PBEsol on HSE06 geometries run on GaN, Ca substituting for Ga neighboring S substituting for N, charge +1, spin 1/2, about Cs symmetry, nucleus: Ga with 4 N at 1.93 to 1.95 Å, 3.34 Å from the atom with the most spin (remark: the isotropic part lacks core polarization) finished: Fermi contact term for ⁶⁹Ga = -13.5 MHz, b(⁶⁹Ga) (axial hf term, A∥ = a + 2b) = 0.52 MHz